{"compound": "monoclinic lithium zirconate", "space_group": "C2/c", "system": "(10-1) surface", "method": "r2SCAN+rVV10", "surface energy [J/m2]": 1.14}
{"compound": "Bi2Se", "space_group": "P-3m1", "system": "(10-13) surface", "method": "r2SCAN+rVV10", "surface energy [J/m2]": 0.36}
{"compound": "Al10MgO16", "space_group": "Cm", "system": "(111) surface", "method": "r²SCAN", "surface energy [J/m2]": 1.51}
{"compound": "AlNaTe2", "space_group": "I4/mcm", "system": "(110) surface", "method": "r²SCAN", "surface energy [J/m2]": 0.14}
{"compound": "PtScSi", "space_group": "Pnma", "system": "(201) surface", "method": "r²SCAN", "surface energy [J/m2]": 1.70}
{"compound": "In2N2NbTi3", "space_group": "P3m1", "system": "(10-12) surface", "method": "r²SCAN", "surface energy [J/m2]": 1.70}
{"compound": "Cu3GaIn2Se6", "space_group": "C2", "system": "(20-1) surface", "method": "r²SCAN", "surface energy [J/m2]": 0.41}
{"compound": "BaGa3Ru", "space_group": "Pm-3m", "system": "(210) surface", "method": "r²SCAN", "surface energy [J/m2]": 1.07}
{"compound": "Ge2NiTb", "space_group": "Cmcm", "system": "(131) surface, nonmagnetic calculation", "method": "r²SCAN", "surface energy [J/m2]": 1.10}
{"compound": "Al10Ba7", "space_group": "R-3m", "system": "(0001) surface", "method": "r²SCAN", "surface energy [J/m2]": 0.38}
{"compound": "AlCuSe4Zn2", "space_group": "I-42m", "system": "(001) surface", "method": "r2SCAN+rVV10", "surface energy [J/m2]": 0.70}
{"compound": "UCo3Si2", "space_group": "C2/m", "system": "(20-1) surface", "method": "PBEsol", "surface energy [J/m2]": 2.51}
{"compound": "Ca3MoO6", "space_group": "P2_1/c", "system": "(100) surface", "method": "r2SCAN+rVV10", "surface energy [J/m2]": 1.21}
{"compound": "O4SbTa", "space_group": "P-1", "system": "(1-10) surface", "method": "r²SCAN", "surface energy [J/m2]": 0.65}
{"compound": "BaHgGeTe4", "space_group": "Ama2", "system": "(311) surface", "method": "r2SCAN+rVV10", "surface energy [J/m2]": 0.39}
{"compound": "MoTi3V", "space_group": "C2/m", "system": "(101) surface", "method": "r²SCAN", "surface energy [J/m2]": 2.14}
{"compound": "boron carbide (B13C2)", "system": "(10-14) surface", "method": "r²SCAN", "surface energy [J/m2]": 2.67}
{"compound": "Ca7F16Mg", "space_group": "Fm-3m", "system": "(100) surface", "method": "r²SCAN", "surface energy [J/m2]": 1.50}
{"compound": "Ag4Lu", "space_group": "I4/m", "system": "(110) surface", "method": "r²SCAN", "surface energy [J/m2]": 1.28}
{"compound": "W7Mo24Fe", "space_group": "Fm-3m", "system": "(110) surface", "method": "r²SCAN", "surface energy [J/m2]": 3.09}
{"compound": "O4VW", "space_group": "Pbcn", "system": "(110) surface", "method": "r²SCAN", "surface energy [J/m2]": 1.63}
{"compound": "DyTl3", "space_group": "Pm-3m", "system": "(111) surface", "method": "r²SCAN", "surface energy [J/m2]": 0.57}
{"compound": "Ta4V9", "space_group": "R-3m", "system": "(20-25) surface", "method": "r²SCAN", "surface energy [J/m2]": 2.73}
{"compound": "ZrTi7O16", "space_group": "P1", "system": "(011) surface", "method": "r²SCAN", "surface energy [J/m2]": 1.08}